Sr3ScIn12 (P4/mmm) by DFT-PBEsol -> near-Fermi-level density of states (DOS, window half-width ≈ 0.4 eV) 0.512 states/eV per atom
V₂PdAg (C2/m) by r2SCAN+rVV10 -> near-Fermi-level density of states (DOS, window half-width ≈ 0.4 eV) 1.024 states/eV per atom
layered perovskite SRO214 (I4/mmm) by DFT-HSE06 -> near-Fermi-level density of states (DOS, window half-width ≈ 0.4 eV) 0.368 states/eV per atom
Mg2Pd5Au5 (C2/m), neutral Mg-on-Pd antisite (next to 6 Au, 2 Mg and 4 Pd), 36-atom cell by HSE12 -> near-Fermi-level density of states (DOS, window half-width ≈ 0.4 eV) 0.230 states/eV per atom
Fe₆Co₃Pt₄Ni₃ (Cmmm), Ir at the Co position (IrCo) (next to 8 Fe and 4 Pt), substitution level 1/6 by r2SCAN+rVV10 -> near-Fermi-level density of states (DOS, window half-width ≈ 0.4 eV) 0.582 states/eV per atom, DOS spin polarization near EF -53.55 %, M_tot per cell 55.03 μ_B, largest atomic spin magnetic moment 3.244 μ_B
CaZnSi (P6₃/mmc) by SCAN+rVV10 -> near-Fermi-level density of states (DOS, window half-width ≈ 0.4 eV) 0.237 states/eV per atom
NbPt₆In (P4/mmm), Ti at the Nb position (TiNb), substitution level 1/4 by r2SCAN+SOC -> near-Fermi-level density of states (DOS, window half-width ≈ 0.4 eV) 0.361 states/eV per atom
Zr3Ti3NiSb2 (P31m) by DFT-HSE06 -> near-Fermi-level density of states (DOS, window half-width ≈ 0.4 eV) 0.616 states/eV per atom
D019 Fe3Ge (P63/mmc), Cu substituting for Ge, 1 in 6 by DFT-PBEsol -> near-Fermi-level density of states (DOS, window half-width ≈ 0.4 eV) 0.846 states/eV per atom, DOS spin polarization near EF -8.57 %, M_tot per cell 37.4 μ_B, largest atomic spin magnetic moment 2.150 μ_B
Ag₂TeS (Cmc2₁), neutral H interstitial defect (Hᵢ), 32 atoms/cell by DFT-r2SCAN -> near-Fermi-level density of states (DOS, window half-width ≈ 0.4 eV) 0.168 states/eV per atom
Ta₂Nb₃Ru₅ (P2/m), Pb at the Ta position (PbTa), substitution level 1/6 by DFT-HSE06 (remark: doubtful: the cell isn't fully relaxed) -> near-Fermi-level density of states (DOS, window half-width ≈ 0.4 eV) 0.394 states/eV per atom
Ag₅In₄ (P-1), neutral vacancy on the Ag sublattice (VAg) (next to 6 Ag and 6 In), 36 atoms/cell by DFT-HSE06 -> near-Fermi-level density of states (DOS, window half-width ≈ 0.4 eV) 0.298 states/eV per atom